Within transition-state theory on ωB97M-V//r2SCAN+rVV10, tris(cyclopentadienyl)lanthanum adsorbed on amorphous HfO2 with 6.7 OH per nm² (1.19 nm² cell, gas at 10 Pa) (remark: not checked against measurements; one patch of a glass that a learned potential made) is found to have a log10 of the equilibrium fractional coverage by the intact molecule at 250 °C, ignoring reactions of 0.0.

Within transition-state theory on optB88-vdW//r2SCAN+rVV10, HfCl4 adsorbed on a full inhibitor layer of (dimethylamino)dimethyl(3,3,3-trifluoropropyl)silane (bound by SiMe2(C2H4CF3)(NMe2) + H* → SiC5H10F3* + C2H7N; 2.1 per nm²), less one molecule per cell, on amorphous SiO2 surface bearing 4.1 OH groups per nm² (1.45 nm² cell, gas at 10 Pa) (remark: not checked against measurements; one patch of a glass that a learned potential made; the slab has a lower form; with estimated vibrations) is found to have a log10 of the equilibrium fractional coverage by the intact molecule at 250 °C, ignoring reactions of -4.0.